{"compound": "monoclinic hafnium(IV) oxide", "system": "N-Li pair (N_O–Li_i), charge +1, spin 1/2, on the O site with 3 Hf at a mean 2.08 Å, about C1 symmetry, nucleus: Hf with 6 O at 2.03 to 2.25 Å and 1 N at 2.22 Å, 2.22 Å from the atom with the most spin", "method": "HSE06", "remark": "this charge is never the stable one; the isotropic part lacks core polarization", "smallest-magnitude principal value of the ¹⁷⁷Hf hyperfine tensor [MHz]": -9.47, "hafnium-177 hyperfine interaction tensor eigenvalue with the middle absolute value [MHz]": -11.1, "largest-magnitude principal value of the ¹⁷⁷Hf hyperfine tensor [MHz]": -12.4}